First-principles data

ωB97M-V/SMD//B3LYP-D4 with no outer waters predicts that [Sc(C6H5O7)(H2O)4] in aqueous solution (distorted pentagonal bipyramidal, singlet, ligand bound by 1 alcohol O and 2 carboxyl O, protonated at carboxyl O; ligand, in any protonation state: citrate) has a Wiberg bond index between Sc and the ligand alcohol O of 0.55, a WBI_min(Sc–O_carboxyl) of 0.40, a highest Sc–O(carboxyl) Wiberg bond order of 0.48, a lowest Sc–H2O bond order (Wiberg) of 0.29 and a greatest Sc–Ow Wiberg index among the water ligands of 0.30.